Calculated properties

[r2SCAN+rVV10] alpha-cristobalite SiO2 (101) surface carrying 4.9 × 10¹⁴ single silanols/cm², band of the symmetric Si-C stretch of CH3 bonded to Si (mixed with the symmetric Si-O stretch of O bonded to two Si; one mode per cell) at the reacting site before the step O-SiMe3* + WF6 → O-WF5* + SiMe3F (earlier: SiMe3(NMe2) binds at O-H and loses NMe2 as HNMe2), 1.6 nm² cell (remark: such values missed their lab check in r2SCAN+rVV10; less sure, as it couples to atoms that were held): vibrational frequency in the harmonic approximation = 600 cm-1, harmonic freq. (deuterated, H → D) = 545 cm-1